Relaxed structures from a DFT study of the reaction O-TiBr3* + H2O → O-TiBr2(OH)* + HBr (co-reactant's ligand exchange; following O-H* + TiBr4 → O-TiBr3* + HBr; the grafted Ti is bonded to one O of the surface) on α-cristobalite SiO2(101) with 4.9 single silanols per nm²

They can include metastable forms, forms that only their symmetry keeps from distorting, and reference structures, such as a clean host or a free molecule. Many lattices were held, and may come from another functional. Learned potentials proposed many of the starting structures, and made any amorphous part.

A slab (3 Br, 15 H, 64 O, 32 Si and 1 Ti atoms), relaxed in r2SCAN+rVV10 with the first 40 atoms held:
115
Lattice="12.8567 0 0 -2.0524 12.6918 0 0 0 22.5" pbc="T T F"
H 7.08 2.814 6
H 3.353 5.987 6
H -0.375 9.16 6
H 8.755 12.333 6
H 1.73 0.184 6.474
H 10.859 3.357 6.474
H 7.132 6.53 6.474
H 3.405 9.703 6.474
O 5.86 1.102 7.332
O 2.133 4.275 7.332
O 11.262 7.448 7.332
O 7.535 10.621 7.332
Si 6.589 2.542 7.355
Si 2.862 5.715 7.355
Si -0.866 8.888 7.355
Si 8.264 12.061 7.355
Si 2.254 0.295 7.843
O 9.267 0.518 7.774
Si 11.383 3.467 7.843
O 5.539 3.691 7.774
Si 7.656 6.64 7.843
O 1.812 6.864 7.774
Si 3.929 9.813 7.843
O 10.941 10.037 7.774
O 0 2.816 7.898
O 9.129 5.989 7.898
O 5.402 9.162 7.898
O 1.675 12.335 7.898
Si 5.232 0.017 8.345
O 2.383 1.84 8.29
Si 1.505 3.19 8.345
O 11.512 5.013 8.29
Si 10.634 6.363 8.345
O 7.785 8.186 8.29
Si 6.907 9.536 8.345
O 4.058 11.358 8.29
O 7.806 2.577 8.414
O 4.078 5.75 8.414
O 0.351 8.923 8.414
O 9.481 12.096 8.414
Si 10.775 11.238 8.85
Si 9.107 1.719 8.854
O 10.409 2.676 8.865
Si 5.379 4.893 8.854
O 6.682 5.848 8.865
Si 1.651 8.064 8.852
O 2.951 9.023 8.867
O -0.772 12.187 8.868
O 5.243 0.635 9.842
O 1.525 3.831 9.823
O 10.669 7.013 9.819
O 6.939 10.183 9.819
O 1.462 7.479 10.348
O 10.533 10.666 10.34
O 8.927 1.149 10.354
O 5.197 4.329 10.358
O 0.114 2.133 11.248
O 9.228 5.326 11.215
O 5.464 8.521 11.213
Si 4.61 0.418 11.31
Si 0.867 3.568 11.267
Si 9.997 6.751 11.257
Si 6.261 9.934 11.256
O 1.731 11.709 11.298
O -0.169 4.761 11.606
O 8.965 7.945 11.592
O 5.249 11.143 11.589
O 3.615 1.64 11.662
Si 9.41 1.354 11.889
Si 5.688 4.553 11.888
Si 1.937 7.676 11.884
Si 11.033 10.84 11.868
O -0.352 10.186 12.016
O 10.885 0.742 12.127
O 7.157 3.935 12.13
O 3.416 7.087 12.13
O 9.532 2.92 12.269
O 5.809 6.12 12.26
O 2.038 9.249 12.258
Si 1.17 10.6 12.324
O -1.662 12.394 12.278
O 5.772 0.399 12.432
Si 12.434 1.097 12.385
O 2.034 3.616 12.383
Si 8.707 4.303 12.368
O 11.157 6.774 12.386
Si 4.959 7.489 12.364
O 7.419 9.934 12.385
Si -0.389 5.895 12.745
Si 8.729 9.06 12.746
O 8.357 0.578 12.833
Si 3.367 2.791 12.78
O 0.892 6.882 12.83
O 10.007 10.052 12.837
Si 5.058 12.238 12.776
O 4.64 3.785 12.851
O -0.199 1.78 13.847
O 8.935 5.013 13.819
O 5.17 8.2 13.817
O 1.307 11.228 13.831
H 0.692 1.707 14.22
O 2.989 2.159 14.227
H 9.838 4.96 14.168
O -0.75 5.189 14.168
H 6.072 8.172 14.17
O 8.375 8.327 14.156
H 4.925 10.535 14.221
O 4.871 11.498 14.202
H 8.716 7.434 14.29
H -0.35 4.331 14.355
H 3.655 1.712 14.765
Ti 1.284 11.129 15.588
Br 2.181 9.066 16.179
Br -0.959 11.272 16.21
Br 4.562 0.213 16.531

A slab (3 Br, 15 H, 64 O, 32 Si and 1 Ti atoms), relaxed in r2SCAN+rVV10 with the first 40 atoms held:
115
Lattice="12.8567 0 0 -2.0524 12.6918 0 0 0 22.5" pbc="T T F"
H 7.08 2.814 6
H 3.353 5.987 6
H -0.375 9.16 6
H 8.755 12.333 6
H 1.73 0.184 6.474
H 10.859 3.357 6.474
H 7.132 6.53 6.474
H 3.405 9.703 6.474
O 5.86 1.102 7.332
O 2.133 4.275 7.332
O 11.262 7.448 7.332
O 7.535 10.621 7.332
Si 6.589 2.542 7.355
Si 2.862 5.715 7.355
Si -0.866 8.888 7.355
Si 8.264 12.061 7.355
Si 2.254 0.295 7.843
O 9.267 0.518 7.774
Si 11.383 3.467 7.843
O 5.539 3.691 7.774
Si 7.656 6.64 7.843
O 1.812 6.864 7.774
Si 3.929 9.813 7.843
O 10.941 10.037 7.774
O 0 2.816 7.898
O 9.129 5.989 7.898
O 5.402 9.162 7.898
O 1.675 12.335 7.898
Si 5.232 0.017 8.345
O 2.383 1.84 8.29
Si 1.505 3.19 8.345
O 11.512 5.013 8.29
Si 10.634 6.363 8.345
O 7.785 8.186 8.29
Si 6.907 9.536 8.345
O 4.058 11.358 8.29
O 7.806 2.577 8.414
O 4.078 5.75 8.414
O 0.351 8.923 8.414
O 9.481 12.096 8.414
Si 9.104 1.72 8.85
O 10.41 2.673 8.866
Si 5.38 4.894 8.852
O 6.682 5.849 8.865
Si 1.65 8.064 8.854
O 2.952 9.022 8.866
Si 10.775 11.238 8.85
O -0.771 12.186 8.869
O 5.247 0.627 9.845
O 1.538 3.809 9.833
O 10.677 7.009 9.821
O 6.946 10.183 9.818
O 8.887 1.152 10.344
O 10.527 10.673 10.343
O 5.203 4.33 10.355
O 1.461 7.489 10.354
O 9.262 5.296 11.21
O 5.477 8.507 11.2
Si 4.62 0.403 11.315
O 0.109 2.121 11.256
Si 0.889 3.542 11.283
Si 10.018 6.728 11.261
Si 6.271 9.92 11.253
O 1.742 11.692 11.301
O -0.141 4.743 11.613
O 8.974 7.911 11.603
O 5.255 11.123 11.592
O 3.628 1.625 11.67
Si 9.402 1.331 11.869
Si 5.705 4.549 11.881
Si 1.942 7.673 11.891
Si 11.029 10.83 11.871
O 10.874 0.691 12.03
O -0.353 10.18 12.005
O 7.176 3.929 12.114
O 3.425 7.086 12.12
O 9.546 2.891 12.275
O 5.822 6.116 12.261
O 2.034 9.242 12.29
Si 1.166 10.594 12.329
O -1.676 12.379 12.314
O 5.782 0.376 12.437
Si 12.403 1.076 12.366
O 2.048 3.572 12.407
Si 8.727 4.279 12.362
O 11.179 6.751 12.388
Si 4.968 7.482 12.356
O 7.43 9.91 12.381
Si 8.736 9.032 12.749
O 8.366 0.559 12.833
Si 3.397 2.771 12.798
O 4.661 3.781 12.843
Si -0.368 5.873 12.753
O 0.908 6.867 12.838
O 10.013 10.025 12.839
Si 5.07 12.217 12.78
O 12.558 1.794 13.819
O 8.949 4.993 13.814
O 5.171 8.202 13.806
O 1.268 11.241 13.832
H 9.85 4.939 14.168
O -0.721 5.158 14.173
H 6.072 8.179 14.163
O 8.38 8.304 14.16
H 4.911 10.511 14.213
O 4.905 11.477 14.207
O 3.111 2.138 14.261
H -0.338 4.286 14.331
H 8.699 7.4 14.281
H 0.278 1.363 14.462
H 3.846 1.807 14.789
Ti 1.058 11.293 15.576
Br -1.158 11.931 16.016
Br 1.424 9.135 16.358
Br 4.622 0.101 16.56

A slab (3 Br, 15 H, 64 O, 32 Si and 1 Ti atoms), relaxed in r2SCAN+rVV10 with the first 40 atoms held:
115
Lattice="12.8567 0 0 -2.0524 12.6918 0 0 0 22.5" pbc="T T F"
H 7.08 2.814 6
H 3.353 5.987 6
H -0.375 9.16 6
H 8.755 12.333 6
H 1.73 0.184 6.474
H 10.859 3.357 6.474
H 7.132 6.53 6.474
H 3.405 9.703 6.474
O 5.86 1.102 7.332
O 2.133 4.275 7.332
O 11.262 7.448 7.332
O 7.535 10.621 7.332
Si 6.589 2.542 7.355
Si 2.862 5.715 7.355
Si -0.866 8.888 7.355
Si 8.264 12.061 7.355
Si 2.254 0.295 7.843
O 9.267 0.518 7.774
Si 11.383 3.467 7.843
O 5.539 3.691 7.774
Si 7.656 6.64 7.843
O 1.812 6.864 7.774
Si 3.929 9.813 7.843
O 10.941 10.037 7.774
O 0 2.816 7.898
O 9.129 5.989 7.898
O 5.402 9.162 7.898
O 1.675 12.335 7.898
Si 5.232 0.017 8.345
O 2.383 1.84 8.29
Si 1.505 3.19 8.345
O 11.512 5.013 8.29
Si 10.634 6.363 8.345
O 7.785 8.186 8.29
Si 6.907 9.536 8.345
O 4.058 11.358 8.29
O 7.806 2.577 8.414
O 4.078 5.75 8.414
O 0.351 8.923 8.414
O 9.481 12.096 8.414
Si 9.108 1.722 8.851
O 10.409 2.678 8.865
Si 5.378 4.891 8.854
O 6.68 5.847 8.865
Si 1.651 8.066 8.859
O 2.953 9.023 8.865
Si 10.775 11.237 8.85
O -0.773 12.188 8.867
O 5.256 0.641 9.833
O 1.533 3.832 9.823
O 10.669 7.012 9.819
O 6.918 10.168 9.829
O 5.189 4.301 10.346
O 10.526 10.668 10.34
O 8.934 1.157 10.355
O 1.47 7.512 10.368
O 0.104 2.15 11.239
O 9.182 5.356 11.206
Si 4.581 0.41 11.276
Si 0.866 3.581 11.266
Si 9.98 6.766 11.25
O 5.445 8.54 11.277
Si 6.255 9.94 11.279
O 1.719 11.699 11.262
O 3.579 1.633 11.601
O -0.166 4.778 11.595
O 8.965 7.977 11.573
O 5.259 11.173 11.601
Si 9.418 1.391 11.885
Si 5.663 4.529 11.88
Si 1.921 7.709 11.916
Si 11.034 10.85 11.865
O -0.354 10.201 12.014
O 7.138 3.924 12.134
O 10.88 0.771 12.153
O 5.773 6.099 12.224
O 3.393 7.11 12.18
O 9.533 2.958 12.254
O 2.011 9.273 12.328
O -1.672 12.409 12.263
O 5.741 0.422 12.409
Si 12.438 1.116 12.383
O 2.026 3.617 12.394
Si 8.68 4.326 12.36
O 11.132 6.767 12.387
Si 4.947 7.476 12.406
O 7.422 9.957 12.398
Si 1.159 10.643 12.358
Si -0.405 5.901 12.743
Si 8.733 9.075 12.746
Si 5.048 12.306 12.731
O 8.348 0.627 12.831
Si 3.346 2.752 12.752
O 4.618 3.748 12.839
O 0.863 6.901 12.84
O 10.006 10.071 12.843
O -0.172 1.801 13.842
O 8.909 5.037 13.812
O 1.293 11.411 13.789
O 5.193 8.096 13.884
O 8.394 8.315 14.144
H 0.741 1.768 14.167
O 2.991 2.025 14.165
H 9.813 4.985 14.159
O -0.763 5.173 14.156
H 8.698 7.403 14.241
H 6.112 8.16 14.185
O 4.856 11.566 14.174
H 3.401 1.169 14.341
H -0.393 4.296 14.312
H 1.445 10.862 14.571
Ti 4.585 11.049 15.832
Br 2.838 9.475 16.051
Br 6.564 10.186 16.7
Br 6.007 0.271 17.009

A slab (3 Br, 15 H, 64 O, 32 Si and 1 Ti atoms), relaxed in r2SCAN+rVV10 with the first 40 atoms held:
115
Lattice="12.8567 0 0 -2.0524 12.6918 0 0 0 22.5" pbc="T T F"
H 7.08 2.814 6
H 3.353 5.987 6
H -0.375 9.16 6
H 8.755 12.333 6
H 1.73 0.184 6.474
H 10.859 3.357 6.474
H 7.132 6.53 6.474
H 3.405 9.703 6.474
O 5.86 1.102 7.332
O 2.133 4.275 7.332
O 11.262 7.448 7.332
O 7.535 10.621 7.332
Si 6.589 2.542 7.355
Si 2.862 5.715 7.355
Si -0.866 8.888 7.355
Si 8.264 12.061 7.355
Si 2.254 0.294 7.843
O 9.266 0.518 7.774
Si 11.383 3.467 7.843
O 5.539 3.691 7.774
Si 7.656 6.64 7.843
O 1.812 6.864 7.774
Si 3.929 9.813 7.843
O 10.942 10.037 7.774
O 0 2.816 7.898
O 9.129 5.989 7.898
O 5.402 9.162 7.898
O 1.675 12.335 7.898
Si 5.232 0.017 8.345
O 2.383 1.84 8.29
Si 1.505 3.19 8.345
O 11.512 5.013 8.29
Si 10.634 6.363 8.345
O 7.785 8.186 8.29
Si 6.907 9.536 8.345
O 4.058 11.358 8.29
O 7.806 2.577 8.414
O 4.078 5.75 8.414
O 0.351 8.923 8.414
O 9.48 12.096 8.414
Si 10.774 11.239 8.849
Si 9.104 1.719 8.85
O 10.41 2.672 8.866
Si 5.381 4.894 8.852
O 6.682 5.85 8.865
Si 1.651 8.065 8.854
O 2.952 9.023 8.867
O -0.772 12.186 8.87
O 5.251 0.628 9.844
O 1.537 3.806 9.836
O 10.674 7.01 9.821
O 6.946 10.186 9.817
O 8.884 1.145 10.341
O 10.521 10.668 10.339
O 5.207 4.328 10.355
O 1.465 7.491 10.355
O 9.271 5.292 11.213
O 5.487 8.502 11.198
Si 4.625 0.403 11.314
O 0.108 2.126 11.269
Si 0.895 3.543 11.29
Si 10.021 6.727 11.264
Si 6.274 9.919 11.253
O 1.745 11.694 11.296
O -0.129 4.749 11.625
O 8.973 7.904 11.615
O 5.253 11.117 11.596
O 3.633 1.624 11.668
Si 9.407 1.323 11.863
Si 5.713 4.545 11.88
Si 1.95 7.678 11.89
Si 11.032 10.824 11.863
O 10.877 0.676 12.016
O -0.35 10.172 11.983
O 7.183 3.925 12.112
O 3.432 7.089 12.121
O 9.554 2.882 12.266
O 5.828 6.112 12.26
O 2.042 9.247 12.287
Si 1.164 10.593 12.318
O -1.67 12.373 12.305
O 5.785 0.374 12.438
Si 12.404 1.067 12.364
O 2.057 3.571 12.412
Si 8.737 4.27 12.362
O 11.185 6.755 12.388
Si 4.978 7.48 12.355
O 7.436 9.915 12.378
O 8.372 0.553 12.831
Si 3.406 2.768 12.801
O 4.67 3.777 12.842
Si -0.359 5.884 12.759
O 0.916 6.877 12.841
Si 8.738 9.035 12.752
O 10.021 10.02 12.837
Si 5.072 12.214 12.781
O 12.557 1.774 13.822
O 8.962 4.972 13.817
O 5.185 8.2 13.805
O 1.244 11.24 13.823
H 9.866 4.924 14.164
O -0.718 5.182 14.184
H 6.088 8.178 14.157
O 8.373 8.326 14.171
H 4.913 10.514 14.22
O 4.909 11.48 14.212
O 3.131 2.133 14.264
H 8.722 7.44 14.325
H -0.292 4.339 14.38
H 0.184 1.283 14.498
H 3.869 1.789 14.779
Ti 1.004 11.253 15.562
Br -1.215 11.894 15.998
Br 1.332 9.071 16.294
Br 4.575 0.03 16.58

A slab (3 Br, 15 H, 64 O, 32 Si and 1 Ti atoms), relaxed in r2SCAN+rVV10 with the first 40 atoms held:
115
Lattice="12.8567 0 0 -2.0524 12.6918 0 0 0 25" pbc="T T F"
H 7.08 2.814 6
H 3.353 5.987 6
H -0.375 9.16 6
H 8.755 12.333 6
H 1.73 0.184 6.474
H 10.859 3.357 6.474
H 7.132 6.53 6.474
H 3.405 9.703 6.474
O 5.86 1.102 7.332
O 2.133 4.275 7.332
O 11.262 7.448 7.332
O 7.535 10.621 7.332
Si 6.589 2.542 7.355
Si 2.862 5.715 7.355
Si -0.866 8.888 7.355
Si 8.264 12.061 7.355
Si 2.254 0.295 7.843
O 9.267 0.518 7.774
Si 11.383 3.467 7.843
O 5.539 3.691 7.774
Si 7.656 6.64 7.843
O 1.812 6.864 7.774
Si 3.929 9.813 7.843
O 10.941 10.037 7.774
O 0 2.816 7.898
O 9.129 5.989 7.898
O 5.402 9.162 7.898
O 1.675 12.335 7.898
Si 5.232 0.017 8.345
O 2.383 1.84 8.29
Si 1.505 3.19 8.345
O 11.512 5.013 8.29
Si 10.634 6.363 8.345
O 7.785 8.186 8.29
Si 6.907 9.536 8.345
O 4.058 11.358 8.29
O 7.806 2.577 8.414
O 4.078 5.75 8.414
O 0.351 8.923 8.414
O 9.481 12.096 8.414
Si 10.775 11.238 8.849
Si 9.107 1.719 8.855
O 10.409 2.676 8.864
Si 5.38 4.894 8.854
O 6.682 5.849 8.865
Si 1.651 8.064 8.852
O 2.952 9.023 8.868
O -0.772 12.187 8.868
O 5.242 0.636 9.841
O 1.525 3.829 9.824
O 10.667 7.012 9.82
O 6.937 10.182 9.819
O 1.463 7.478 10.347
O 10.53 10.664 10.338
O 8.926 1.149 10.354
O 5.194 4.331 10.358
O 0.11 2.132 11.247
O 9.229 5.321 11.216
O 5.463 8.517 11.211
Si 4.609 0.417 11.309
Si 0.865 3.566 11.268
Si 9.996 6.747 11.257
Si 6.259 9.93 11.255
O 1.727 11.709 11.291
O -0.168 4.762 11.606
O 8.961 7.939 11.593
O 5.245 11.138 11.587
O 3.613 1.638 11.662
Si 9.407 1.351 11.89
Si 5.686 4.553 11.888
Si 1.936 7.678 11.883
Si 11.031 10.837 11.865
O -0.354 10.183 12.011
O 10.882 0.738 12.126
O 7.155 3.934 12.127
O 3.414 7.088 12.132
O 9.527 2.916 12.277
O 5.806 6.119 12.264
O 2.038 9.251 12.252
Si 1.167 10.601 12.317
O -1.664 12.392 12.275
O 5.77 0.393 12.431
Si 12.431 1.094 12.383
O 2.033 3.612 12.383
Si 8.704 4.3 12.369
O 11.156 6.772 12.385
Si 4.958 7.489 12.365
O 7.417 9.931 12.384
Si -0.39 5.896 12.745
Si 8.727 9.056 12.746
O 8.354 0.571 12.832
Si 3.366 2.789 12.781
O 0.889 6.885 12.828
O 10.004 10.049 12.834
Si 5.056 12.232 12.775
O 4.638 3.783 12.851
O -0.201 1.777 13.845
O 8.928 5.013 13.819
O 5.168 8.205 13.816
O 1.302 11.231 13.823
H 0.688 1.699 14.221
O 2.99 2.156 14.228
H 9.827 4.956 14.175
O -0.749 5.19 14.168
H 6.071 8.181 14.168
O 8.373 8.327 14.157
H 4.914 10.526 14.216
O 4.87 11.49 14.2
H 8.711 7.433 14.292
H -0.346 4.335 14.358
H 3.66 1.714 14.767
Ti 1.275 11.118 15.579
Br 2.164 9.045 16.149
Br -0.969 11.256 16.202
Br 4.559 0.194 16.53

A slab (3 Br, 17 H, 65 O, 32 Si and 1 Ti atoms), relaxed in r2SCAN+rVV10 with the first 40 atoms held:
118
Lattice="12.8567 0 0 -2.0524 12.6918 0 0 0 25" pbc="T T F"
H 7.08 2.814 6
H 3.353 5.987 6
H -0.375 9.16 6
H 8.755 12.333 6
H 1.73 0.184 6.474
H 10.859 3.357 6.474
H 7.132 6.53 6.474
H 3.405 9.703 6.474
O 5.86 1.102 7.332
O 2.133 4.275 7.332
O 11.262 7.448 7.332
O 7.535 10.621 7.332
Si 6.589 2.542 7.355
Si 2.862 5.715 7.355
Si -0.866 8.888 7.355
Si 8.264 12.061 7.355
Si 2.254 0.295 7.843
O 9.267 0.518 7.774
Si 11.383 3.467 7.843
O 5.539 3.691 7.774
Si 7.656 6.64 7.843
O 1.812 6.864 7.774
Si 3.929 9.813 7.843
O 10.941 10.037 7.774
O 0 2.816 7.898
O 9.129 5.989 7.898
O 5.402 9.162 7.898
O 1.675 12.335 7.898
Si 5.232 0.017 8.345
O 2.383 1.84 8.29
Si 1.505 3.19 8.345
O 11.512 5.013 8.29
Si 10.634 6.363 8.345
O 7.785 8.186 8.29
Si 6.907 9.536 8.345
O 4.058 11.358 8.29
O 7.806 2.577 8.414
O 4.078 5.75 8.414
O 0.351 8.923 8.414
O 9.481 12.096 8.414
Si 9.107 1.721 8.844
Si 1.648 8.064 8.849
Si 10.774 11.237 8.848
O 10.41 2.675 8.865
Si 5.381 4.892 8.854
O 6.68 5.852 8.864
O 2.953 9.02 8.869
O -0.771 12.185 8.869
O 5.257 0.645 9.838
O 1.542 3.811 9.832
O 10.686 7.017 9.816
O 6.909 10.161 9.837
O 8.917 1.134 10.334
O 1.437 7.474 10.338
O 10.517 10.657 10.332
O 5.216 4.311 10.352
O 9.283 5.295 11.192
Si 4.65 0.379 11.309
O 0.196 2.086 11.281
Si 0.937 3.525 11.299
Si 10.044 6.721 11.261
O 5.546 8.477 11.321
Si 6.326 9.895 11.316
O 1.848 11.63 11.266
O 9.003 7.895 11.631
O 3.621 1.549 11.713
O -0.118 4.697 11.654
O 5.306 11.081 11.727
Si 9.493 1.339 11.833
Si 11.095 10.787 11.835
Si 5.747 4.489 11.875
Si 1.964 7.62 11.859
O -0.285 10.128 11.869
O 10.949 0.671 11.99
O 3.443 7 12.014
O 7.229 3.879 12.069
O 9.639 2.898 12.219
Si 8.773 4.258 12.334
O 5.847 6.051 12.285
O 2.092 9.183 12.282
Si 1.216 10.537 12.27
O -1.596 12.33 12.283
O 5.839 0.394 12.41
Si 12.482 1.024 12.368
O 2.121 3.583 12.394
O 11.213 6.728 12.379
Si 4.962 7.395 12.379
O 7.525 9.923 12.396
O 8.447 0.602 12.821
Si 3.428 2.729 12.821
O 4.732 3.689 12.837
Si -0.342 5.851 12.768
O 0.95 6.825 12.832
Si 8.814 9.025 12.778
O 10.118 9.983 12.838
Si 5.141 12.286 12.784
O -0.24 1.686 13.844
O 8.979 4.939 13.799
O 1.251 11.198 13.76
O 4.977 8.018 13.888
H 9.875 4.884 14.165
O -0.713 5.182 14.205
O 8.461 8.337 14.204
O 3.099 2.155 14.291
H 5.842 8.151 14.297
O 4.998 11.623 14.276
H 8.849 7.477 14.397
H 0.35 1.247 14.472
H -0.254 4.372 14.453
H 3.745 1.659 14.81
H 3.928 10.476 14.873
H 3.281 9.05 14.985
H 4.869 12.245 15.007
O 3.209 9.957 15.317
Ti 1.323 10.95 15.503
Br 0.571 8.752 16.034
Br -0.714 12.06 16.131
Br 4.802 0.008 16.479

A slab (3 Br, 17 H, 65 O, 32 Si and 1 Ti atoms), relaxed in r2SCAN+rVV10 with the first 40 atoms held:
118
Lattice="12.8567 0 0 -2.0524 12.6918 0 0 0 25" pbc="T T F"
H 7.08 2.814 6
H 3.353 5.987 6
H -0.375 9.16 6
H 8.755 12.333 6
H 1.73 0.184 6.474
H 10.859 3.357 6.474
H 7.132 6.53 6.474
H 3.405 9.703 6.474
O 5.86 1.102 7.332
O 2.133 4.275 7.332
O 11.262 7.448 7.332
O 7.535 10.621 7.332
Si 6.589 2.542 7.355
Si 2.862 5.715 7.355
Si -0.866 8.888 7.355
Si 8.264 12.061 7.355
Si 2.254 0.295 7.843
O 9.267 0.518 7.774
Si 11.383 3.467 7.843
O 5.539 3.691 7.774
Si 7.656 6.64 7.843
O 1.812 6.864 7.774
Si 3.929 9.813 7.843
O 10.941 10.037 7.774
O 0 2.816 7.898
O 9.129 5.989 7.898
O 5.402 9.162 7.898
O 1.675 12.335 7.898
Si 5.232 0.017 8.345
O 2.383 1.84 8.29
Si 1.505 3.19 8.345
O 11.512 5.013 8.29
Si 10.634 6.363 8.345
O 7.785 8.186 8.29
Si 6.907 9.536 8.345
O 4.058 11.358 8.29
O 7.806 2.577 8.414
O 4.078 5.75 8.414
O 0.351 8.923 8.414
O 9.481 12.096 8.414
Si 9.11 1.722 8.847
Si 1.65 8.063 8.848
O 10.41 2.679 8.863
Si 5.38 4.893 8.85
O 6.679 5.852 8.864
O 2.951 9.022 8.869
Si 10.775 11.237 8.85
O -0.771 12.185 8.868
O 5.238 0.621 9.846
O 1.547 3.827 9.825
O 10.682 7.016 9.816
O 6.89 10.181 9.83
O 8.947 1.144 10.342
O 5.206 4.308 10.345
O 1.46 7.453 10.331
O 10.521 10.661 10.336
O 0.186 2.086 11.227
O 9.236 5.329 11.199
Si 4.629 0.403 11.326
Si 0.91 3.534 11.275
Si 10.023 6.741 11.257
O 5.495 8.527 11.304
Si 6.288 9.941 11.306
O 1.782 11.679 11.355
O -0.153 4.701 11.625
O 8.999 7.936 11.604
O 3.628 1.617 11.681
O 5.278 11.125 11.733
Si 11.074 10.805 11.85
Si 9.482 1.375 11.855
Si 5.73 4.515 11.865
Si 1.953 7.624 11.86
O -0.314 10.138 11.929
O 10.941 0.727 12.074
O 7.198 3.888 12.081
O 3.437 7.022 12.081
O 9.617 2.94 12.224
O 5.862 6.088 12.226
Si 8.737 4.287 12.345
O 2.07 9.191 12.25
Si 1.189 10.545 12.336
O -1.611 12.354 12.276
O 5.816 0.42 12.419
Si 12.491 1.061 12.363
O 2.066 3.581 12.403
O 11.19 6.738 12.378
Si 4.97 7.42 12.36
O 7.49 9.948 12.382
O 8.429 0.637 12.819
Si 3.411 2.773 12.804
O 4.677 3.778 12.838
Si -0.367 5.849 12.751
O 0.928 6.819 12.813
Si 8.778 9.051 12.758
O 10.073 10.019 12.847
Si 5.121 12.324 12.818
O -0.165 1.748 13.826
O 8.931 4.984 13.805
O 5.096 8.02 13.886
O 1.258 11.07 13.878
H 0.703 1.642 14.239
H 9.814 4.904 14.196
O -0.728 5.166 14.183
H 5.998 8.126 14.227
O 8.387 8.333 14.164
O 3.107 2.151 14.268
H -0.331 4.31 14.381
H 8.774 7.47 14.353
O 5.038 11.818 14.356
H 4.47 11.07 14.629
H 3.973 9.007 14.732
H 3.864 1.91 14.823
O 3.462 9.737 15.164
H 6.675 0.692 15.285
Ti 1.801 10.321 15.414
Br 6.33 2.053 15.653
Br 0.369 8.528 15.875
Br 1.78 11.957 17.096

A slab (3 Br, 17 H, 65 O, 32 Si and 1 Ti atoms), relaxed in r2SCAN+rVV10 with the first 40 atoms held:
118
Lattice="12.8567 0 0 -2.0524 12.6918 0 0 0 25" pbc="T T F"
H 7.08 2.814 6
H 3.353 5.987 6
H -0.375 9.16 6
H 8.755 12.333 6
H 1.73 0.184 6.474
H 10.859 3.357 6.474
H 7.132 6.53 6.474
H 3.405 9.703 6.474
O 5.86 1.102 7.332
O 2.133 4.275 7.332
O 11.262 7.448 7.332
O 7.535 10.621 7.332
Si 6.589 2.542 7.355
Si 2.862 5.715 7.355
Si -0.866 8.888 7.355
Si 8.264 12.061 7.355
Si 2.254 0.295 7.843
O 9.267 0.518 7.774
Si 11.383 3.467 7.843
O 5.539 3.691 7.774
Si 7.656 6.64 7.843
O 1.812 6.864 7.774
Si 3.929 9.813 7.843
O 10.941 10.037 7.774
O 0 2.816 7.898
O 9.129 5.989 7.898
O 5.402 9.162 7.898
O 1.675 12.335 7.898
Si 5.232 0.017 8.345
O 2.383 1.84 8.29
Si 1.505 3.19 8.345
O 11.512 5.013 8.29
Si 10.634 6.363 8.345
O 7.785 8.186 8.29
Si 6.907 9.536 8.345
O 4.058 11.358 8.29
O 7.806 2.577 8.414
O 4.078 5.75 8.414
O 0.351 8.923 8.414
O 9.481 12.096 8.414
Si 9.105 1.719 8.849
Si 5.383 4.895 8.849
Si 10.774 11.238 8.847
O 10.41 2.672 8.866
O 6.682 5.852 8.864
Si 1.651 8.064 8.854
O 2.952 9.023 8.867
O -0.773 12.187 8.87
O 5.249 0.647 9.834
O 1.537 3.79 9.846
O 10.677 7.013 9.819
O 6.916 10.191 9.821
O 8.903 1.136 10.342
O 5.218 4.316 10.346
O 1.471 7.471 10.348
O 10.51 10.659 10.329
O 9.309 5.27 11.209
O 5.505 8.482 11.209
Si 4.62 0.395 11.296
O 0.135 2.113 11.314
Si 0.91 3.535 11.309
Si 10.034 6.716 11.263
Si 6.283 9.9 11.273
O 1.78 11.67 11.261
O -0.115 4.735 11.65
O 8.971 7.874 11.622
O 3.606 1.595 11.671
O 5.251 11.075 11.685
Si 11.057 10.786 11.844
Si 9.44 1.31 11.859
Si 5.746 4.529 11.864
Si 1.972 7.659 11.879
O -0.321 10.14 11.903
O 10.902 0.648 12.027
O 7.216 3.905 12.087
O 3.451 7.056 12.097
O 9.589 2.865 12.268
O 5.854 6.09 12.255
O 2.075 9.23 12.256
Si 1.182 10.568 12.285
O -1.646 12.333 12.3
O 5.8 0.409 12.402
Si 12.433 1.027 12.378
O 2.078 3.563 12.433
Si 8.766 4.253 12.357
O 11.204 6.759 12.379
Si 4.992 7.451 12.359
O 7.463 9.905 12.376
O 8.398 0.544 12.828
Si 3.438 2.761 12.789
O 4.708 3.748 12.82
Si -0.346 5.89 12.767
O 0.942 6.864 12.838
Si 8.758 9.015 12.755
O 10.05 9.985 12.819
Si 5.07 12.248 12.783
O -0.219 1.712 13.843
O 8.977 4.951 13.814
O 5.182 8.158 13.813
O 1.249 11.231 13.766
H 9.879 4.916 14.167
O -0.728 5.207 14.195
H 6.076 8.131 14.185
O 8.384 8.329 14.181
O 3.356 2.131 14.29
O 4.81 11.652 14.279
H -0.261 4.403 14.447
H 8.786 7.479 14.39
H 4.814 10.695 14.411
H -0.103 1.123 14.602
H 2.497 1.845 14.635
H 4.329 0.849 15.145
H 3.393 12.415 15.235
Ti 1.062 11.168 15.528
O 4.599 0.035 15.624
Br -0.634 9.495 15.619
Br 1.646 0.249 16.38
Br 2.769 9.86 16.547
